Calculated properties

r2SCAN gives silicon diphosphate (SiP₂O₇) (P6₃/m) a gap slope with pressure of 78.7 meV/GPa, a calculated gap slope with log volume of -6.71 eV, a calculated least direct gap slope with log volume of -6.71 eV and a hydrostatic bulk modulus of 85.3 GPa.

r2SCAN+rVV10 predicts that Y₅GaSe₅ (C2/m) has a plasma frequency of 1.10 eV, a rms Fermi velocity of 3.26 ×10⁵ m/s, a resistivity times mean free path of 142 ×10⁻¹⁶ Ω m², a lowest plasma frequency of 1.02 eV, a highest plasma frequency of 1.21 eV and a resistivity times mean free path along best axis of 133 ×10⁻¹⁶ Ω m².

r2SCAN predicts that MgPt₅Sb (P4/mmm) has an interband ε2 (3 eV) of 12 and an interband ε2 (5 eV) of 5.6.

r2SCAN+U predicts that BiMgCo₃O₈ (R3̄m) has an electron mass (in the ab plane) of 0.94 m_e and an electron mass (along c) of 1.5 m_e.

r2SCAN+rVV10 predicts that LaIn₂Bi₂ (Cmcm) has an electrons per atom (filled shells, Bi 6s) of 1.7, a band centre from the Fermi level (filled shells, Bi 6s) of -10.80 eV, an electrons per atom (filled shells, Bi 6p) of 3.3 and a band centre from the Fermi level (filled shells, Bi 6p) of -2.41 eV.

r2SCAN gives 99Ru Mössbauer spectroscopy of MoRu₄Al₃ (P4/mmm) an isomer shift against Ru metal (Ru) of -0.31 mm/s, a quadrupole coupling (Ru) of 0.21 mm/s, a field gradient Vzz (Ru) of 2.65 ×10²¹ V/m² and a field gradient's asymmetry (Ru) of 0.06.

r2SCAN+U predicts that Cu2Mg(PO4)2 (C2) has a volume of 10.9 Å³/atom.

r2SCAN+rVV10 gives C₁₂H₁₇OP (P2₁) an electrons per atom (filled shells, O 2p) of 5.0 and a band centre from the valence band top (filled shells, O 2p) of -1.64 eV.

r2SCAN predicts that HfZrMnCu (F4̄3m) has a bulk modulus of 152 GPa.

r2SCAN+U predicts that Ba₃Fe₂TcO₉ (P3̄m1) has a plasma frequency of 1.13 eV, a rms Fermi velocity of 1.48 ×10⁵ m/s, a resistivity times mean free path of 62.1 ×10⁻¹⁶ Ω m², a lowest plasma frequency of 0.07 eV, a highest plasma frequency of 1.38 eV and a resistivity times mean free path along best axis of 41.5 ×10⁻¹⁶ Ω m².

r2SCAN gives Zr6PtBi (Pm-3) a reflectance (450 nm) of 58 %, a reflectance (550 nm) of 67 %, a reflectance (633 nm) of 73 % and a reflectance (650 nm) of 73 %.

r2SCAN+rVV10 shifted to the HSE06 gap gives HoBr₂Cl (C2/m) a refractive index at 589 nm (at 40° from c) of 1.83, a refractive index at 589 nm (along b) of 1.85 and a refractive index at 589 nm (at 20° from a) of 1.89.

r2SCAN predicts that Sc₂AlGe (P2₁/m) has a unscreened plasma energy of free electrons of 3.21 eV, a least unscreened plasma energy over polarisations of 1.93 eV, a lowest plasmon of 15.05 eV, a sunlight absorbed by an opaque piece of 51 %, a daylight through a 10 nm film of 29 % and a width of hyperbolic range of 0.00 eV.

r2SCAN predicts that Ni4PtZn5 (P4/mmm) has a volume of 12.1 Å³/atom.

HSE06 predicts that SrZnAsH (P4/nmm) has a calculated band gap of 1.38 eV.

r2SCAN+U+rVV10 gives SrMn₃Br₈ (R3̄m) a volume of 29.3 Å³/atom.

r2SCAN+rVV10 predicts that La2PS (Pmmn) has a band centre from the Fermi level (filled shells, S 3p) of -4.44 eV.

r2SCAN+rVV10 predicts that cyclopentadienylzirconium tribromide (ZrC₅H₅Br₃) (P1̄) has a nearest neighbours (C–H) of 1.08 Å, a nearest neighbours (Zr–C) of 2.49 Å and a nearest neighbours (Zr–Br) of 2.60 Å.

r2SCAN gives Ca₂GdTaO₆ (Pc) a quadrupole coupling size (Ta) of 693 MHz and a highest NQR line (Ta) of 141 MHz.

r2SCAN+U predicts that Cs₂KPuCl₆ (P2₁/c) has a magnetisation of 0.16 T.

r2SCAN gives TaFe₄Ga (F4̄3m) an absorption of a small sphere in water (400 to 700 nm) of 12 μm²/μm³ and an absorption of a small sphere in water (700 to 1350 nm) of 3.8 μm²/μm³.

r2SCAN shifted to the HSE06 gap gives PbCd₂ZnF₈ (P2/m) a refractive index at long wavelengths of 1.62, an electronic permittivity of 2.63, a refractive index at 589 nm of 1.64, a birefringence at long wavelengths of 0.037, a birefringence at 589 nm of 0.038 and a Abbe number of 40.

r2SCAN+rVV10 gives Cs₂PuBr₆ (Fm3̄m) a mean electron mass of 6.10 m_e.

r2SCAN predicts that V₃PdAu (I4mm) has a mean Bader charge (V) of 0.46 e, a mean Bader charge (Pd) of -0.63 e and a mean Bader charge (Au) of -0.74 e.